r2SCAN predicts that GaNi₂LaSb (P4/nmm) has a mean Bader basin volume (La) of 21.4 Å³, a mean Bader basin volume (Ni) of 15.6 Å³, a mean Bader basin volume (Ga) of 17.0 Å³ and a mean Bader basin volume (Sb) of 24.0 Å³. r2SCAN predicts that Pd₂AcLiGe₂ (P3̄m1) has a mean Bader basin volume (Li) of 3.3 Å³, a mean Bader basin volume (Ac) of 26.5 Å³, a mean Bader basin volume (Pd) of 22.4 Å³ and a mean Bader basin volume (Ge) of 21.6 Å³. r2SCAN predicts that Rh₃TaLa₂As₄ (P4̄m2) has a mean Bader basin volume (La) of 21.1 Å³, a mean Bader basin volume (Ta) of 17.1 Å³, a mean Bader basin volume (Rh) of 19.1 Å³ and a mean Bader basin volume (As) of 19.0 Å³. r2SCAN predicts that Mn5PdPt6 (Immm) has a mean Bader basin volume (Mn) of 10.2 Å³, a mean Bader basin volume (Pd) of 15.1 Å³ and a mean Bader basin volume (Pt) of 18.6 Å³. r2SCAN predicts that NiCa₂Si₃ (Fmmm) has a mean Bader basin volume (Ca) of 13.8 Å³, a mean Bader basin volume (Ni) of 20.1 Å³ and a mean Bader basin volume (Si) of 23.8 Å³. r2SCAN gives Ra2AgF6 (Cmce) a mean Bader basin volume (Ag) of 14.9 Å³, a mean Bader basin volume (Ra) of 27.3 Å³ and a mean Bader basin volume (F) of 14.4 Å³. r2SCAN gives Cu₂Ba₃ (P3̄m1) a mean Bader basin volume (Ba) of 34.7 Å³ and a mean Bader basin volume (Cu) of 38.7 Å³. r2SCAN gives Al₂Fe₁₅Nd₂ (R3̄m) a mean Bader basin volume (Nd) of 18.7 Å³, a mean Bader basin volume (Fe) of 14.3 Å³ and a mean Bader basin volume (Al) of 10.7 Å³. r2SCAN predicts that Ru₂CaCP (Cmcm) has a mean Bader basin volume (Ca) of 12.0 Å³, a mean Bader basin volume (Ru) of 16.2 Å³, a mean Bader basin volume (C) of 12.7 Å³ and a mean Bader basin volume (P) of 16.2 Å³. r2SCAN predicts that RhErB₄ (Pbam) has a mean Bader basin volume (Er) of 12.8 Å³, a mean Bader basin volume (Rh) of 14.1 Å³ and a mean Bader basin volume (B) of 8.3 Å³. r2SCAN predicts that AlNiDy (P6̄2m) has a mean Bader basin volume (Dy) of 16.7 Å³, a mean Bader basin volume (Ni) of 22.7 Å³ and a mean Bader basin volume (Al) of 14.0 Å³. r2SCAN+rVV10 predicts that ZnKSb (P6̄m2) has a mean Bader basin volume (K) of 23.1 Å³, a mean Bader basin volume (Zn) of 23.7 Å³ and a mean Bader basin volume (Sb) of 45.5 Å³. r2SCAN gives TlK₄F₅ (I4/m) a mean Bader basin volume (K) of 19.4 Å³, a mean Bader basin volume (Tl) of 29.1 Å³ and a mean Bader basin volume (F) of 17.4 Å³. r2SCAN predicts that WV (Imma) has a mean Bader basin volume (V) of 10.6 Å³ and a mean Bader basin volume (W) of 18.4 Å³. r2SCAN gives yttrium oxysulfate (C2/c) a mean Bader basin volume (Y) of 12.5 Å³, a mean Bader basin volume (S) of 3.2 Å³ and a mean Bader basin volume (O) of 12.9 Å³. r2SCAN predicts that InAg₇F₁₂ (R3̄) has a mean Bader basin volume (Ag) of 18.0 Å³, a mean Bader basin volume (In) of 11.1 Å³ and a mean Bader basin volume (F) of 13.7 Å³. r2SCAN+rVV10 predicts that Cs2LaInBr6 (P21/c) has a mean Bader basin volume (Cs) of 40.1 Å³, a mean Bader basin volume (La) of 21.6 Å³, a mean Bader basin volume (In) of 30.4 Å³ and a mean Bader basin volume (Br) of 43.8 Å³. r2SCAN+U gives CsAgNiF5 (Imma) a mean Bader basin volume (Cs) of 35.4 Å³, a mean Bader basin volume (Ag) of 17.6 Å³, a mean Bader basin volume (Ni) of 8.6 Å³ and a mean Bader basin volume (F) of 14.5 Å³. r2SCAN gives MoRhP2 (P63/mmc) a mean Bader basin volume (Mo) of 13.8 Å³, a mean Bader basin volume (Rh) of 14.3 Å³ and a mean Bader basin volume (P) of 14.9 Å³. r2SCAN gives Au₄CuCa₂Si₃ (P4̄m2) a mean Bader basin volume (Ca) of 13.8 Å³, a mean Bader basin volume (Cu) of 14.1 Å³, a mean Bader basin volume (Au) of 25.0 Å³ and a mean Bader basin volume (Si) of 15.7 Å³. r2SCAN gives TiAu2 (I4/mmm) a mean Bader basin volume (Ti) of 10.1 Å³ and a mean Bader basin volume (Au) of 20.3 Å³. r2SCAN gives Mg₃ScLa₂ (P4/mmm) a mean Bader basin volume (La) of 32.7 Å³, a mean Bader basin volume (Sc) of 19.8 Å³ and a mean Bader basin volume (Mg) of 28.8 Å³. r2SCAN predicts that GaPd₂Mg (Cmcm) has a mean Bader basin volume (Mg) of 5.3 Å³, a mean Bader basin volume (Pd) of 20.5 Å³ and a mean Bader basin volume (Ga) of 13.5 Å³. r2SCAN predicts that Fe₂Cu₁₀Sb₄S₁₃ (I4̄2m) has a mean Bader basin volume (Cu) of 13.8 Å³, a mean Bader basin volume (Fe) of 14.1 Å³, a mean Bader basin volume (Sb) of 23.6 Å³ and a mean Bader basin volume (S) of 22.5 Å³.